Simulation summary

When CuMnO₂ (C2/m, monoclinic) is calculated with LDA+U, by the generalised Bloch theorem, the gain of a spin spiral over the lowest collinear order, by the generalised Bloch theorem is 0.0 meV per magnetic atom.